Calculated properties

Compound; Space group; Case; Method; Remark; ΔEf [eV atom⁻¹]; observed
SrGeV2O8; P-3; -; PBEsol; -; -2.43; -
CuNiCaLa; Amm2; -; PBEsol; -; -0.16; -
CoScC2; Amm2; -; HSE06; -; -0.27; -
HfVSe2Te2; P2/m; -; rVV10; -; -0.71; -
TlO3Cl; R3m; -; SevenNet-l3i5 (machine-learned potential); doubtful: it relaxed to a cell whose proportions differ from the given one's by over 8%; -0.31; TlO3Cl (phase not stated): formation enthalpy -134 kJ/mol (298 K)
TaAl; Cmmm; -; PET-OMAD-S (machine-learned potential); doubtful; -0.23; TaAl (phase not stated): formation enthalpy -19.2 kcal/mol, or -0.416 eV/atom (298 K)
Ca3Ga2As4; C2/c; -; PET-OMat-S (machine-learned potential); -; -0.84; -
Sn3Ge5; Amm2; -; TPSS; doubtful: it includes the strain energy of another functional's geometry; 0.06; -
BaSr7Au4; P3m1; -; PBEsol; -; -0.47; -
W3SSe5; P3m1; -; rVV10; -; -0.28; -
Nb10SnPb; C2/m; -; r2SCAN+rVV10+SOC; -; -0.07; -
AlCd2AuSe4; I-42m; -; r2SCAN+D3(BJ); -; -0.64; -
Al2CuLiO4; R-3m; periodic 1/1 multilayer; rSCAN; doubtful: it includes the strain energy of another functional's geometry; -2.58; -
Pb2Sn3Si3; Amm2; -; MACE-MPA-0 (machine-learned potential); -; 0.24; -
Mo2GeSi3; P4/nmm; -; r2SCAN; -; -0.36; -
Hg3BeTe4; P-4m2; -; N12; -; -0.12; -
PtRuTiHfSb2; Cc; -; r2SCAN; -; -0.89; -
IrPt5Ge2Si; Amm2; -; PBEsol; -; -0.40; -
MgPb2SSe2; Imm2; -; r2SCAN; -; -0.91; -
Ga6NP2As3; P3m1; -; r2SCAN+SOC; -; -0.34; -
Mg2STe; I-42d; -; r2SCAN; -; -1.33; -
In4BP5; I-4m2; -; PBEsol; -; -0.02; -
AlCuNiSc; F-43m; -; PBEsol; -; -0.52; -
TiHf2C3; I4/mmm; -; PBEsol; -; -0.94; -